HSE predicts that TmBO3 (R-3c) has a density of 6.66 g/cm³ and an energy above competing phases of 33 meV/atom. r²SCAN gives rhombohedral Mg3TeO6 (R3) a density of 4.68 g/cm³, an energy above competing phases of 11 meV/atom and a cohesive energy of 4.78 eV/atom. In experiments on Mg3TeO6 (R-3), the density is 4.45 g/cm³ (single crystal, X-ray density, X-ray diffraction). DFT-LDA predicts that monoclinic Ba2ScPaO6 (C2/m) has a density of 7.23 g/cm³ and an energy above competing phases of -60 meV/atom. r2SCAN+rVV10 predicts that orthorhombic Cs2RbVTe3Se (Pmn21) has a density of 4.42 g/cm³, an energy above competing phases of 21 meV/atom and a cohesive energy of 3.25 eV/atom.